Q: What does SevenNet-0 (machine-learned potential) give for Ga2SiO5 (No. 62) (remark: without LO-TO splitting)?
A: The top optical phonon is 1087 cm⁻¹.